## MgAl2TiN4 (P-6m2)
rSCAN results
remark: doubtful: it includes the strain energy of another functional's geometry
ΔH_f: -1.29 eV per atom